Crystal, System, Functional, Remark, Result
ZrO2:Si (18.8 cat%) in the monoclinic P21/c phase, "cell and ions relaxed to zero stress, single Zr26Si6O64 SQS cell", DFT (LDA), a more distorted form of the stress-free monoclinic phase is lower, "average low-frequency dielectric constant at constant strain 19.3; smallest eigenvalue of the static ε_r tensor at zero strain change 16.6; intermediate principal static κ at fixed strain 19.6; largest principal low-frequency dielectric constant, clamped (fixed strain) 21.8"
polar orthorhombic Hf0.5Zr0.5O2 (space group 29) with cation-site Y at 6.25% and compensating O vacancies on 1.56% of the O sublattice, "(111) film, -3% epitaxial strain, one Hf15Zr15Y2O63 SQS supercell", DFT-PBEsol, not checked against measurements, "average low-frequency dielectric constant at constant strain 24.2; out-of-plane static dielectric constant at fixed strain 24.9; average high-frequency dielectric constant ε_∞ 5.26; ε_aa(0) at fixed strain, a being the long axis 20.1; static dielectric constant along b at fixed strain 24.6; polar-axis (c) static dielectric constant, strain-clamped 27.9"
tetragonal (P42/nmc) HfO2 doped with 6.25 at.% Sn (cation basis), "cell and ions relaxed to zero stress, single Hf30Sn2O64 SQS cell", DFT-HSE06, "the same calculation in r2SCAN+rVV10 missed its lab check; the tetragonal cell is distorted, and is tetragonal only on average; linear only in small fields; functionals disagree widely", "average low-frequency dielectric constant at constant strain 29.9; smallest eigenvalue of the static ε_r tensor at zero strain change 17.9; intermediate principal static κ at fixed strain 32.9; largest principal low-frequency dielectric constant, clamped (fixed strain) 39.0"
La-doped monoclinic ZrO2 (P21/c) with La on 6.25% of cation sites and charge-compensating vacancies on 1.56% of O sites, "cell and ions relaxed to zero stress, single Zr30La2O63 SQS cell", DFT-r2SCAN, -, "average low-frequency dielectric constant at constant strain 21.1; smallest eigenvalue of the static ε_r tensor at zero strain change 17.6; intermediate principal static κ at fixed strain 22.2; largest principal low-frequency dielectric constant, clamped (fixed strain) 23.5"
tetragonal (P42/nmc) Hf0.5Zr0.5O2 doped with 6.25 at.% Ti (cation basis), "Hf15Zr15Ti2O64 SQS supercell, one configuration, matched to the polar phase's (111) plane at 0% biaxial strain, own lowest-energy orientation", r²SCAN+rVV10, "this method missed its lab check; the tetragonal cell is distorted, and is tetragonal only on average", "average low-frequency dielectric constant at constant strain 52.2; static κ normal to the film at fixed strain, fourfold axis about 55° off the film normal 39.1; smallest eigenvalue of the static ε_r tensor at zero strain change 18.7; intermediate principal static κ at fixed strain 45.3; largest principal low-frequency dielectric constant, clamped (fixed strain) 92.7"
"ZrO2 (polar orthorhombic, Pca2_1) co-doped with Y on 6.25% and Ti on 3.12% of cation sites, with charge-compensating vacancies on 1.56% of the O sublattice", "cell and ions relaxed to zero stress, single Zr29Y2TiO63 SQS cell", DFT-r2SCAN, -, "average low-frequency dielectric constant at constant strain 28.2; ε_aa(0) at fixed strain, a being the long axis 22.3; static dielectric constant along b at fixed strain 28.3; polar-axis (c) static dielectric constant, strain-clamped 33.9"
monoclinic (P21/c) HfO2 with Ti on 6.25% of the cation sites, "clamped to the polar phase's (001) plane at +2% biaxial strain, in its own lowest orientation, one quasi-random Hf30Ti2O64 cell", DFT-r2SCAN, not checked against measurements, "average low-frequency dielectric constant at constant strain 19.0; low-frequency clamped dielectric constant normal to the film, long and twofold axes in-plane 22.2; average high-frequency dielectric constant ε_∞ 4.65; smallest eigenvalue of the static ε_r tensor at zero strain change 15.5; intermediate principal static κ at fixed strain 19.3; largest principal low-frequency dielectric constant, clamped (fixed strain) 22.4"
Er-doped monoclinic HfO2 (P21/c) with Er on 6.25% of cation sites and charge-compensating vacancies on 1.56% of O sites, "Hf30Er2O63 SQS supercell, one configuration, matched to the polar phase's (111) plane at 0% biaxial strain, own lowest-energy orientation", r²SCAN+rVV10, not checked against measurements; the monoclinic phase is strongly distorted, "average low-frequency dielectric constant at constant strain 23.7; out-of-plane static dielectric constant at constant strain, long axis about 55° and twofold axis about 55° off the film normal, the normal lying in its acute angle 21.5; average high-frequency dielectric constant ε_∞ 4.51; smallest eigenvalue of the static ε_r tensor at zero strain change 15.7; intermediate principal static κ at fixed strain 22.1; largest principal low-frequency dielectric constant, clamped (fixed strain) 33.4"
Te-doped polar orthorhombic ZrO2 (Pca2₁) with Te on 6.25% of cation sites, "cell and ions relaxed to zero stress, single Zr30Te2O64 SQS cell", DFT-HSE06, -, "average low-frequency dielectric constant at constant strain 25.2; ε_aa(0) at fixed strain, a being the long axis 22.4; static dielectric constant along b at fixed strain 27.4; polar-axis (c) static dielectric constant, strain-clamped 25.9"
Sr-doped monoclinic HfO2 (P21/c) with Sr on 3.12% of cation sites and charge-compensating vacancies on 1.56% of O sites, "cell and ions relaxed to zero stress, single Hf31SrO63 SQS cell", DFT (LDA), -, "average low-frequency dielectric constant at constant strain 17.5; smallest eigenvalue of the static ε_r tensor at zero strain change 14.4; intermediate principal static κ at fixed strain 18.3; largest principal low-frequency dielectric constant, clamped (fixed strain) 19.7"
Ba-alloyed SrTiO3 perovskite with 2 Ba on the Sr sublattice per 8 formula units, "one quasi-random cell, stress-free, space group Cm, pseudocubic axes a ≤ b ≤ c, single domain at 0 K and fixed strain", r²SCAN+rVV10 with PBEsol's Born charges and ε∞, "this method missed its lab check; a very soft mode makes the permittivity uncertain along one axis; the cell is polar, so this may be a frozen ferroelectric's response; omits the quantum motion that keeps real SrTiO3 non-polar", ⟨ε_s⟩ 366; static dielectric constant along a 790; static dielectric tensor component ε_bb 155; static permittivity ε_c 155
"Hf0.5Zr0.5O2 in the tetragonal P42/nmc structure with Zn replacing 6.25% of the cations, charge-balanced by vacancies on 3.12% of the O sites", "cell and ions relaxed to zero stress, single Hf15Zr15Zn2O62 SQS cell", r²SCAN+rVV10, this method missed its lab check, "average low-frequency dielectric constant at constant strain 40.5; smallest eigenvalue of the static ε_r tensor at zero strain change 20.0; intermediate principal static κ at fixed strain 39.3; largest principal low-frequency dielectric constant, clamped (fixed strain) 62.1"
noncentrosymmetric orthorhombic Pca2₁ polymorph of ZrO2, "(011) film, ε_xx = ε_yy = +3%", DFT (LDA), not checked against measurements, "average low-frequency dielectric constant at constant strain 28.1; out-of-plane static dielectric constant at fixed strain 29.1; average high-frequency dielectric constant ε_∞ 5.49; ε_aa(0) at fixed strain, a being the long axis 23.6; static dielectric constant along b at fixed strain 29.8; polar-axis (c) static dielectric constant, strain-clamped 30.9"
anatase TiO2 with 2 Al for Ti and 1 O vacancy in 12 formula units, "lowest arrangement found, stress-free, space group C2/m, the ideal anatase cell's axes a ≤ b, single domain at 0 K and fixed strain", DFT (LDA), the same calculation in r2SCAN+rVV10 missed its lab check, ⟨ε_s⟩ 28.7; static dielectric constant along a 30.0; static dielectric tensor component ε_bb 35.5; static permittivity ε_c 20.6
"ZrO2 in the tetragonal P42/nmc structure with Ba replacing 3.12% of the cations, charge-balanced by vacancies on 1.56% of the O sites", "Zr31BaO63 SQS supercell, one configuration, matched to the polar phase's (111) plane at +2% biaxial strain, own lowest-energy orientation", DFT-r2SCAN, "the same calculation in r2SCAN+rVV10 missed its lab check; the tetragonal cell is distorted, and is tetragonal only on average", "average low-frequency dielectric constant at constant strain 36.4; static κ normal to the film at fixed strain, fourfold axis about 55° off the film normal 28.9; smallest eigenvalue of the static ε_r tensor at zero strain change 22.7; intermediate principal static κ at fixed strain 33.4; largest principal low-frequency dielectric constant, clamped (fixed strain) 53.1"
Y-doped monoclinic ZrO2 (P21/c) with Y on 18.8% of cation sites and charge-compensating vacancies on 4.69% of O sites, "cell and ions relaxed to zero stress, single Zr26Y6O61 SQS cell", DFT-PBEsol, -, "average low-frequency dielectric constant at constant strain 19.5; average high-frequency dielectric constant ε_∞ 5.00; smallest eigenvalue of the static ε_r tensor at zero strain change 17.3; intermediate principal static κ at fixed strain 20.0; largest principal low-frequency dielectric constant, clamped (fixed strain) 21.3"
monoclinic (P21/c) ZrO2 with V on 12.5% of the cation sites and compensating vacancies on 3.12% of the cation sites, "stress-free, one quasi-random Zr27V4O64 cell", DFT-HSE06, -, "average low-frequency dielectric constant at constant strain 21.7; smallest eigenvalue of the static ε_r tensor at zero strain change 17.8; intermediate principal static κ at fixed strain 22.6; largest principal low-frequency dielectric constant, clamped (fixed strain) 24.7"
polar orthorhombic (Pca21) Hf0.5Zr0.5O2 with Al on 6.25% of the cation sites and compensating vacancies on 1.56% of the O sites, "stress-free, one quasi-random Hf15Zr15Al2O63 cell", DFT-r2SCAN, -, "average low-frequency dielectric constant at constant strain 25.8; ε_aa(0) at fixed strain, a being the long axis 20.4; static dielectric constant along b at fixed strain 26.8; polar-axis (c) static dielectric constant, strain-clamped 30.2"
monoclinic P21/c Hf0.5Zr0.5O2 with uncompensated V_O on 1.56% of the O sites, "Hf16Zr16O63 SQS supercell, one configuration, matched to the polar phase's (111) plane at 0% biaxial strain, own lowest-energy orientation", DFT-r2SCAN, not checked against measurements; the monoclinic phase is strongly distorted, "average low-frequency dielectric constant at constant strain 25.5; out-of-plane static dielectric constant at constant strain, long axis about 55° and twofold axis about 55° off the film normal, the normal lying in its acute angle 21.5; average high-frequency dielectric constant ε_∞ 4.86; smallest eigenvalue of the static ε_r tensor at zero strain change 16.2; intermediate principal static κ at fixed strain 23.8; largest principal low-frequency dielectric constant, clamped (fixed strain) 36.6"
"polar orthorhombic (space group No. 29) Hf0.5Zr0.5O2 with Ca on 3.12% of cation sites, compensating V_O on 1.56% and uncompensated V_O on 3.12% of O sites", "cell and ions relaxed to zero stress, single Zr16Hf15CaO61 SQS cell", DFT-r2SCAN, not checked against measurements, "average low-frequency dielectric constant at constant strain 24.5; average high-frequency dielectric constant ε_∞ 5.27; ε_aa(0) at fixed strain, a being the long axis 21.0; static dielectric constant along b at fixed strain 26.1; polar-axis (c) static dielectric constant, strain-clamped 26.4"
monoclinic (P21/c) Hf0.75Zr0.25O2 with Ba on 3.12% of the cation sites and compensating vacancies on 1.56% of the O sites, "stress-free, one quasi-random Hf23Zr8BaO63 cell", DFT-PBEsol, -, "average low-frequency dielectric constant at constant strain 19.2; smallest eigenvalue of the static ε_r tensor at zero strain change 15.9; intermediate principal static κ at fixed strain 20.4; largest principal low-frequency dielectric constant, clamped (fixed strain) 21.4"
monoclinic (P21/c) HfO2 with Ce on 6.25% of the cation sites, "clamped to the polar phase's (111) plane at 0% biaxial strain, in its own lowest orientation, one quasi-random Hf30Ce2O64 cell", r²SCAN+rVV10, not checked against measurements; the monoclinic phase is strongly distorted, "average low-frequency dielectric constant at constant strain 34.2; out-of-plane static dielectric constant at constant strain, long axis about 55° and twofold axis about 55° off the film normal, the normal lying in its acute angle 25.1; average high-frequency dielectric constant ε_∞ 4.70; smallest eigenvalue of the static ε_r tensor at zero strain change 16.6; intermediate principal static κ at fixed strain 24.5; largest principal low-frequency dielectric constant, clamped (fixed strain) 61.4"
P21/c HfO2 with 6.25% of the cations replaced by La and 6.25% by Nb, "Hf28La2Nb2O64 SQS supercell, one configuration, matched to the polar phase's (001) plane at +2% biaxial strain, own lowest-energy orientation", DFT (LDA), not checked against measurements, "average low-frequency dielectric constant at constant strain 19.5; low-frequency clamped dielectric constant normal to the film, long and twofold axes in-plane 22.6; average high-frequency dielectric constant ε_∞ 5.09; smallest eigenvalue of the static ε_r tensor at zero strain change 15.9; intermediate principal static κ at fixed strain 19.6; largest principal low-frequency dielectric constant, clamped (fixed strain) 22.9"
rutile TiO2 with 2 Al for Ti and 1 O vacancy in 16 formula units, "lowest arrangement found, (001) film at -1% biaxial strain, space group Fmm2, the ideal rutile cell's axes a ≤ b, single domain at 0 K and fixed strain", DFT (LDA), "the same calculation in r2SCAN+rVV10 missed its lab check; the rutile cell can't hold a distortion that may lower it; functionals disagree on whether it's polar; the cell is polar, so this may be a frozen ferroelectric's response; undoped rutile TiO2 comes out much too soft", ⟨ε_s⟩ 149; static dielectric constant ε_s normal to the film plane 307; static dielectric constant along a 69.8; static dielectric tensor component ε_bb 69.8; static permittivity ε_c 307
rock-salt-structured MgO with Mg-site Be substitution (2 in 16 f.u.), "one quasi-random cell, (001) film clamped to the lattice of VN, space group P1, pseudocubic axes a ≤ b, single domain at 0 K and fixed strain", DFT-PBEsol, "the same calculation in r2SCAN+rVV10 missed its lab check; r2SCAN+rVV10 misses the rise in permittivity seen in real (Be,Mg)O films", ⟨ε_s⟩ 11.0; static dielectric constant ε_s normal to the film plane 13.2; static dielectric constant along a 9.04; static dielectric tensor component ε_bb 10.8; static permittivity ε_c 13.2
"HfO2 (polar orthorhombic, Pca2_1) co-doped with Gd on 12.5% and Ge on 6.25% of cation sites, with charge-compensating vacancies on 3.12% of the O sublattice", "cell and ions relaxed to zero stress, single Hf26Gd4Ge2O62 SQS cell", DFT-HSE06, -, "average low-frequency dielectric constant at constant strain 21.6; ε_aa(0) at fixed strain, a being the long axis 19.2; static dielectric constant along b at fixed strain 22.8; polar-axis (c) static dielectric constant, strain-clamped 22.7"
tetragonal (P42/nmc) ZrO2 doped with 12.5 at.% Te (cation basis), "cell and ions relaxed to zero stress, single Zr28Te4O64 SQS cell", DFT-HSE06, "the same calculation in r2SCAN+rVV10 missed its lab check; the tetragonal cell is distorted, and is tetragonal only on average; the cell is held, and may deform if free", "average low-frequency dielectric constant at constant strain 48.3; smallest eigenvalue of the static ε_r tensor at zero strain change 25.4; intermediate principal static κ at fixed strain 37.9; largest principal low-frequency dielectric constant, clamped (fixed strain) 81.6"
noncentrosymmetric orthorhombic Pca2₁ polymorph of Hf0.5Zr0.5O2, "(011) film, -2% epitaxial strain, one Hf16Zr16O64 SQS supercell", DFT-r2SCAN, not checked against measurements, "average low-frequency dielectric constant at constant strain 22.5; out-of-plane static dielectric constant at fixed strain 24.5; average high-frequency dielectric constant ε_∞ 4.89; ε_aa(0) at fixed strain, a being the long axis 19.2; static dielectric constant along b at fixed strain 24.7; polar-axis (c) static dielectric constant, strain-clamped 23.5"
polar orthorhombic (Pca21) ZrO2 with Y on 12.5% of the cation sites and Mo on 6.25% of the cation sites, "cell and ions relaxed to zero stress, single Zr26Y4Mo2O64 SQS cell", DFT-HSE06, -, "average low-frequency dielectric constant at constant strain 27.0; ε_aa(0) at fixed strain, a being the long axis 20.9; static dielectric constant along b at fixed strain 29.0; polar-axis (c) static dielectric constant, strain-clamped 31.2"
tetragonal (P42/nmc) ZrO2 doped with 3.12 at.% C (cation basis), "cell and ions relaxed to zero stress, single Zr31CO64 SQS cell", DFT-PBEsol, "the same calculation in r2SCAN+rVV10 missed its lab check; the cell is held, and may deform if free", "average low-frequency dielectric constant at constant strain 49.8; smallest eigenvalue of the static ε_r tensor at zero strain change 22.4; intermediate principal static κ at fixed strain 51.1; largest principal low-frequency dielectric constant, clamped (fixed strain) 75.8"
polar orthorhombic (Pca21) Hf0.5Zr0.5O2 with S on 6.25% of the anion sites, "cell and ions relaxed to zero stress, single Hf16Zr16O60S4 SQS cell", DFT (LDA), -, "average low-frequency dielectric constant at constant strain 25.2; ε_aa(0) at fixed strain, a being the long axis 21.7; static dielectric constant along b at fixed strain 25.3; polar-axis (c) static dielectric constant, strain-clamped 28.5"
polar orthorhombic ZrO2 (space group 29) with cation-site Ca at 9.38% and compensating O vacancies on 4.69% of the O sublattice, "cell and ions relaxed to zero stress, single Zr29Ca3O61 SQS cell", DFT-HSE06, the polar phase is strongly distorted, "average low-frequency dielectric constant at constant strain 39.5; ε_aa(0) at fixed strain, a being the long axis 23.7; static dielectric constant along b at fixed strain 27.9; polar-axis (c) static dielectric constant, strain-clamped 66.8"